LDA gives Na3InCl6 (R-3) (remark: doubtful) a harmonic average of the effective mass of holes over crystal directions of 2.824 m₀. WC predicts that trigonal BeCdPb₂S₄ (P3m1, #156) (on the lattice of Pb2CdBeSe4) has a harmonic average of the effective mass of holes over crystal directions of 1.683 m₀. PBEsol gives ilmenite-type ZnGeO3 (R-3) a harmonic average of the effective mass of holes over crystal directions of 2.109 m₀. HSE06+D3 gives C6H10O6 (C2) (at 2 GPa) (remark: doubtful) a harmonic average of the effective mass of holes over crystal directions of 2.432 m₀. PBEsol gives double perovskite TaAlSr₂O₆ (Fm3̄m, #225) (remark: doubtful) a harmonic average of the effective mass of holes over crystal directions of 1.111 m₀. PBEsol predicts that tetragonal AlGaIn₂As₄ (I4̄2m, #121) (remark: doubtful: the gap is so narrow that the bands may be inverted) has a harmonic average of the effective mass of holes over crystal directions of 0.052 m₀. r2SCAN gives monoclinic Zn₅CdSTe₃Se₂ (Pm, #6) a harmonic average of the effective mass of holes over crystal directions of 0.297 m₀. r2SCAN+D4 gives Cs3KRb2O6 (Imm2) (+2.4% biaxial strain in the (001) plane) a harmonic average of the effective mass of holes over crystal directions of 2.505 m₀. LDA gives trigonal Pb₂BaTe₃ (P3̄m1, #164) (+1% biaxial strain in the (0001) plane) a harmonic average of the effective mass of holes over crystal directions of 0.325 m₀ and a median optical excitation energy of 2.690 eV. GAM gives N (P-1) (-0.75% uniaxial strain along [010]) (remark: doubtful) a harmonic average of the effective mass of holes over crystal directions of 5.098 m₀. PBEsol predicts that tetragonal Zn₂CdMg₂S₅ (I4̄m2, #119) has a harmonic average of the effective mass of holes over crystal directions of 0.496 m₀, a G_VRH of 22.16 GPa, an E_VRH of 59.81 GPa, an elastic modulus C11 of 105.3 GPa and an elastic modulus C12 of 35.34 GPa. r2SCAN gives SnGeO4 (Cmmm) (-1.2% biaxial strain in the (100) plane) a harmonic average of the effective mass of holes over crystal directions of 1.336 m₀, an E_strained − E_unstrained of 5.824 meV per atom and a half-trace of the in-plane stress tensor (compression negative) of -6.902 GPa.